First-principles data

Compound	Symmetry	Method	Remark	Result
MgCrSe₂ (magnesium chromium selenide)	P4/mmm	r2SCAN meta-GGA	-	elastic constant (C11) 132 GPa; elastic constant (C12) 52.4 GPa; elastic constant (C13) 35.8 GPa; elastic constant (C33) 152 GPa; elastic constant (C44) 40.4 GPa; elastic constant (C66) 58.1 GPa
Ni5GeP2	Immm	r2SCAN meta-GGA	-	elastic constant (C44) 88.3 GPa; elastic constant (C55) 50.7 GPa; elastic constant (C66) 47.1 GPa
Zr3Zn4Ga2	C2/m	r2SCAN meta-GGA	-	elastic constant (C44) 96.0 GPa; elastic constant (C55) 65.1 GPa; elastic constant (C66) 95.0 GPa; elastic constant (C15) -11.1 GPa; elastic constant (C25) 10.7 GPa; elastic constant (C35) -20.5 GPa
Sr₃Ga₁₀TiO₂₀ (strontium gallium titanium oxide)	C2/m	r2SCAN meta-GGA	-	elastic constant (C11) 145 GPa; elastic constant (C12) 66.2 GPa; elastic constant (C13) 73.8 GPa; elastic constant (C22) 203 GPa; elastic constant (C23) 92.3 GPa; elastic constant (C33) 207 GPa
Ti2Ge	P-62m	r2SCAN meta-GGA	-	elastic constant (C11) 259 GPa; elastic constant (C12) 89.7 GPa; elastic constant (C13) 97.9 GPa; elastic constant (C33) 190 GPa; elastic constant (C44) 93.5 GPa
PrPdSb₂ (praseodymium palladium antimonide)	P4/nmm	r2SCAN+rVV10	-	elastic constant (C11) 124 GPa; elastic constant (C12) 49.6 GPa; elastic constant (C13) 54.6 GPa; elastic constant (C33) 107 GPa; elastic constant (C44) 33.2 GPa; elastic constant (C66) 36.4 GPa
V2O2(AsO4)	P212121	r2SCAN+U	-	elastic constant (C11) 214 GPa; elastic constant (C12) 100 GPa; elastic constant (C13) 78.3 GPa; elastic constant (C22) 213 GPa; elastic constant (C23) 76.0 GPa; elastic constant (C33) 196 GPa
intermetallic YRh₄ZnGa₂	P4/mmm	r2SCAN meta-GGA	-	elastic constant (C11) 269 GPa; elastic constant (C12) 119 GPa; elastic constant (C13) 132 GPa; elastic constant (C33) 265 GPa; elastic constant (C44) 69.1 GPa; elastic constant (C66) 84.2 GPa
U₃O₈(OH)₂	P-1	r2SCAN meta-GGA	-	elastic constant (C45) -6.0 GPa; elastic constant (C46) 0.3 GPa; elastic constant (C56) -20.5 GPa
NbP₂Se₆	P1	r2SCAN+rVV10	-	elastic constant (C44) 9.4 GPa; elastic constant (C55) 8.7 GPa; elastic constant (C66) 21.1 GPa; elastic constant (C14) 0.3 GPa; elastic constant (C15) 2.9 GPa; elastic constant (C16) 0.2 GPa
C₇H₁₃ClOPdS	P-1	r2SCAN+rVV10	-	elastic constant (C24) 2.1 GPa; elastic constant (C25) 1.9 GPa; elastic constant (C26) -1.0 GPa; elastic constant (C34) 0.0 GPa; elastic constant (C35) 1.3 GPa; elastic constant (C36) 0.8 GPa
YGaF6	C2/m	r2SCAN+rVV10	elastically unstable	elastic constant (C44) 13.8 GPa; elastic constant (C55) 108 GPa; elastic constant (C66) 6.8 GPa; elastic constant (C15) -12.4 GPa; elastic constant (C25) 35.4 GPa; elastic constant (C35) 4.6 GPa
intermetallic NbV₂Ga	P4/mmm	r2SCAN meta-GGA	-	elastic constant (C11) 257 GPa; elastic constant (C12) 51.9 GPa; elastic constant (C13) 107 GPa; elastic constant (C33) 198 GPa; elastic constant (C44) 114 GPa; elastic constant (C66) 67.6 GPa
MgZnGe₂O₆	C2/c	r2SCAN meta-GGA	-	elastic constant (C11) 204 GPa; elastic constant (C12) 67.6 GPa; elastic constant (C13) 66.6 GPa; elastic constant (C22) 176 GPa; elastic constant (C23) 93.1 GPa; elastic constant (C33) 255 GPa
intermetallic ErZn₂	Imma	r2SCAN meta-GGA	-	elastic constant (C44) 45.9 GPa; elastic constant (C55) 63.4 GPa; elastic constant (C66) 43.8 GPa
AuGe₂Te₂	C2/c	r2SCAN+rVV10	-	elastic constant (C46) 4.1 GPa
Ca2CuIn	P4/mmm	r2SCAN meta-GGA	-	elastic constant (C11) 63.0 GPa; elastic constant (C12) 18.3 GPa; elastic constant (C13) 34.5 GPa; elastic constant (C33) 58.4 GPa; elastic constant (C44) 33.3 GPa; elastic constant (C66) 25.8 GPa
Ti4RhPt3	Pm	r2SCAN meta-GGA	-	elastic constant (C11) 292 GPa; elastic constant (C12) 168 GPa; elastic constant (C13) 147 GPa; elastic constant (C22) 335 GPa; elastic constant (C23) 154 GPa; elastic constant (C33) 177 GPa
Mg3Au4Al7	C2/m	r2SCAN meta-GGA	-	elastic constant (C46) 0.4 GPa
intermetallic Ba₅Al₅Pb	P-6m2	r2SCAN meta-GGA	-	elastic constant (C11) 59.1 GPa; elastic constant (C12) 14.4 GPa; elastic constant (C13) 18.8 GPa; elastic constant (C33) 61.2 GPa; elastic constant (C44) 18.5 GPa
Ca₃Ga₃SbSi₂O₁₄	P321	r2SCAN meta-GGA	-	elastic constant (C11) 162 GPa; elastic constant (C12) 84.9 GPa; elastic constant (C13) 81.4 GPa; elastic constant (C33) 232 GPa; elastic constant (C44) 32.7 GPa; elastic constant (C14) 1.7 GPa
Mg4Pd2Ga5	P2/m	r2SCAN meta-GGA	-	elastic constant (C46) 6.2 GPa
KFe₂(HSeO₃)(SeO₃)₃	P2	r2SCAN+U	-	elastic constant (C11) 67.6 GPa; elastic constant (C12) 31.4 GPa; elastic constant (C13) 18.3 GPa; elastic constant (C22) 108 GPa; elastic constant (C23) 21.7 GPa; elastic constant (C33) 91.4 GPa
Ca₂CdO₂Cl₂	C2/m	r2SCAN meta-GGA	-	elastic constant (C44) 32.2 GPa; elastic constant (C55) 19.0 GPa; elastic constant (C66) 16.0 GPa; elastic constant (C15) -14.9 GPa; elastic constant (C25) 0.3 GPa; elastic constant (C35) -3.3 GPa
Mn₅S₈ (manganese sulfide)	C2/m	r2SCAN meta-GGA	-	elastic constant (C11) 56.8 GPa; elastic constant (C12) 22.9 GPa; elastic constant (C13) 10.1 GPa; elastic constant (C22) 124 GPa; elastic constant (C23) 39.3 GPa; elastic constant (C33) 92.5 GPa
intermetallic Y₃Co₂Ga₄	C2/m	r2SCAN meta-GGA	-	elastic constant (C11) 129 GPa; elastic constant (C12) 63.8 GPa; elastic constant (C13) 40.4 GPa; elastic constant (C22) 168 GPa; elastic constant (C23) 38.3 GPa; elastic constant (C33) 168 GPa
Zr₃PN	Cmcm	r2SCAN meta-GGA	-	elastic constant (C44) 90.8 GPa; elastic constant (C55) 129 GPa; elastic constant (C66) 140 GPa
SrCa₅O₆ (strontium calcium oxide)	C2/m	r2SCAN meta-GGA	-	elastic constant (C11) 213 GPa; elastic constant (C12) 60.7 GPa; elastic constant (C13) 62.8 GPa; elastic constant (C22) 211 GPa; elastic constant (C23) 62.5 GPa; elastic constant (C33) 210 GPa
Ba₂GaHP₄O₁₄	P-1	r2SCAN meta-GGA	-	elastic constant (C44) 43.2 GPa; elastic constant (C55) 47.4 GPa; elastic constant (C66) 27.7 GPa; elastic constant (C14) -9.3 GPa; elastic constant (C15) -5.3 GPa; elastic constant (C16) 19.4 GPa
Sc3Mn2PdGe3	Amm2	r2SCAN meta-GGA	-	elastic constant (C44) 71.1 GPa; elastic constant (C55) 83.3 GPa; elastic constant (C66) 76.7 GPa
BaReH9	Cmcm	r2SCAN meta-GGA	-	elastic constant (C11) 52.7 GPa; elastic constant (C12) 20.3 GPa; elastic constant (C13) 21.9 GPa; elastic constant (C22) 49.6 GPa; elastic constant (C23) 26.3 GPa; elastic constant (C33) 62.8 GPa
intermetallic La₂Co₂Zn₃	C2/m	r2SCAN meta-GGA	-	elastic constant (C46) 3.4 GPa